Calculated properties

Crystal, Space group, System, Functional, Remark, Result
InGaZnO4 in a low-density amorphous state at 5.53 g/cm³, -, "O atom (bonded to 1 In, 1 Ga and 1 Zn; to 2 In, 1 Ga and 1 Zn without the defect; 3.47 Å from the defect) at an O vacancy holding two H (charge 0; as two H on metals; the missing O was bonded to 3 In and 1 Ga; nearest metals Ga at 1.9 Å, In at 2.3 Å, In at 2.4 Å, In at 2.8 Å and In at 3.6 Å)", HSE06 on r2SCAN geometries, such values missed their lab check; a learned potential made the glass; includes a lasting rearrangement of the glass, quadrupole coupling C_Q of ¹⁷O 3.70 MHz
Si_3≡C• defect near the interface of SiO2 on the polar faces of 4H-SiC, -, "0.8 Å into the 4H-SiC from interface 2, the C face, (000-1), of 4H-SiC against SiO2, total charge 0, reaction: C-F + H2O → C-OH + HF", HSE06 + transition-state theory with a kT/h prefactor, one path at one site in one model; the reactants have a lower arrangement; not checked against measurements, log10 of the zero-point-corrected forward rate per second (at 125 °C) -33.9; log10 of the zero-point-corrected forward rate per second (at 400 °C) -14.5
bare (110)-oriented molybdenum surface, -, "C atom (in C2H6In; bonded to 3 H and In) of the adsorbed product of the step InMe3 → InMe2* + Me*, adsorbate coverage of 0.89 per nm²", PBEsol ΔSCF on r2SCAN+rVV10 geometries, "not checked against measurements; the product may have lower forms; a charge-transfer final state, so the main line may lie higher", "core-level C 1s binding-energy shift (relative to C bonded to 3 H and In in gaseous InMe3, after adding the adsorbate-free surface's work function) -0.98 eV"
CoSi, P213, P on Co's site, r2SCAN, not checked against measurements; may not be converged with the cell's size, "formation energy relative to that of P's most stable site (extreme Co-rich limit, where a native defect costs no energy) 5.63 eV; formation energy relative to that of P's most stable site (extreme Si-rich limit, where a native defect costs no energy) 2.27 eV; formation energy relative to that of P's most stable site (chemical potentials midway between their two extremes) 3.95 eV"
ruthenium (Ru), P63/mmc, "substitutional Ir on the Ru site at a prismatic ⟨a⟩ edge dislocation, 1/3⟨11-20⟩(1-100) slip system, line direction ξ = [0001], 1 defect per 8.5 Å of line length", r2SCAN on PBEsol geometries, this method missed its lab check in other metals, binding energy to the dislocation (positive if they attract) 0.06 eV
the reaction AlH(N(CH3)2)* → AlH* + N(CH3)2* on Al/Co-terminated CoAl(110), -, -, harmonic transition-state theory on RPBE//rev-vdW-DF2, -, "log10 of the forward rate constant in s⁻¹ (200 °C) -6.8; log10 of the forward rate constant in s⁻¹ (300 °C) -3.7; log10 of the forward rate constant in s⁻¹ (400 °C) -1.5; log10 of the backward rate constant in s⁻¹ (300 °C, per site at unit coverages) 8.7"
gaseous GeHBr3, -, name: tribromogermane, ωB97M-V without VV10//ωB97X-D3(BJ), not checked against measurements, mean static electronic polarizability 14.2 Å³
TiAlN2, I41/amd, "Pt replacing N, atomically ordered alloy", PBEsol on r2SCAN geometries, not checked against measurements, solution energy (against bulk Pt and N2) 8.19 eV
the reaction Zn(C2H5)Cl* → Zn(C2H5)* + Cl* on W(110), -, -, harmonic transition-state theory on rev-vdW-DF2, "this method missed its lab check on barriers; no saddle, as the path falls straight to the products; a reactant or product has no intact minimum", "log10 of the backward rate constant in s⁻¹ (300 °C, per site at unit coverages) 3.5"
the reaction CH3CH2CH2* → CH3CH2CH* + H* on Mo/N-terminated β-Mo2N(001), -, -, harmonic transition-state theory on r2SCAN+rVV10//rev-vdW-DF2, the same calculation in rev-vdW-DF2 missed its lab check on barriers, "log10 of the forward rate constant in s⁻¹ (200 °C) 7.4; log10 of the forward rate constant in s⁻¹ (300 °C) 8.3; log10 of the forward rate constant in s⁻¹ (400 °C) 9.0; log10 of the backward rate constant in s⁻¹ (300 °C, per site at unit coverages) 5.7"
a-SiO2 with 4.1 F/nm², -, "reaction Mo(CO)6 → Mo(CO)5* + CO, supercell area of 1.45 nm²", HSE06-D3(BJ)//r2SCAN+rVV10, not checked against measurements; one patch of a glass that a learned potential made; the slab has a lower form, reaction energy (from the separated reactants to the adsorbed products) 0.77 eV; reaction energy (from the separated reactants to the separated products) 0.91 eV; desorption energy of the gaseous product 0.14 eV
reaction NiCp(NO)* → Ni(NO)* + (Cp)* on Ni/Si-terminated NiSi(111), -, -, harmonic transition-state theory on RPBE//rev-vdW-DF2, DFT didn't follow the whole path, "log10 of the forward rate constant in s⁻¹ (200 °C) -3.2; log10 of the forward rate constant in s⁻¹ (300 °C) -0.4; log10 of the forward rate constant in s⁻¹ (400 °C) 1.5; log10 of the backward rate constant in s⁻¹ (300 °C, per site at unit coverages) -5.2; log10 of the reaction probability per collision from the gas (300 °C) -6.7"
gaseous Ag(CO)⁺, -, "singlet, cation of: carbonylsilver", ωB97X-D3(BJ), -, Ag-C distance 2.176 Å
gas-phase abstraction Pt(CH3)2(cod) + CH3 → Pt(cyclo[CH2CH2CHCHCH2CHCHCH])(CH3)2 + CH4, -, "cod: 1,5-cyclooctadiene", transition-state theory with Eckart tunneling on PW6B95-D3(BJ)//ωB97X-D3(BJ), not checked against measurements, "log10 of the rate constant in cm³ molecule⁻¹ s⁻¹ (100 °C, high-pressure limit) -15.6; log10 of the rate constant in cm³ molecule⁻¹ s⁻¹ (200 °C, high-pressure limit) -15.2; log10 of the rate constant in cm³ molecule⁻¹ s⁻¹ (300 °C, high-pressure limit) -14.8; log10 of the rate constant in cm³ molecule⁻¹ s⁻¹ (400 °C, high-pressure limit) -14.5"
SnS-type SnSe monolayer, -, "under +4% uniaxial strain along the armchair direction, zigzag lattice constant fixed, relaxed from a polar initial structure", HSE06 on r2SCAN+rVV10 geometries, not checked against measurements, valence band maximum relative to the vacuum above (at 0.80 of the way from Γ to X) -4.948 eV; conduction band minimum relative to the vacuum above (at 0.84 of the way from Γ to Y) -3.176 eV
Si3N4/GaN structure with polar interfaces, -, Ga atom (bonded to 3 N at 1.98 to 2.01 Å and 1 Si at 2.52 Å; 0.0 Å from the defect's centre; 0.5 Å into the GaN from the interface at the Ga face (0001) of GaN) at a Ga dangling bond (backed by three N) (charge -1; 0.5 Å into the GaN from the interface at the Ga face (0001) of GaN) in a stack, PBEsol ΔSCF on HSE06 geometries, atoms' shifts narrowly missed their lab check; one small model of the interface; the defect has rebonded away from its first site, core-level Ga 2p binding-energy shift (relative to the same atom without the defect) -0.41 eV; initial-state part of the Ga 2p shift (relative to the same atom without the defect) -0.29 eV; final-state (screening) part of the Ga 2p shift (relative to the same atom without the defect) -0.12 eV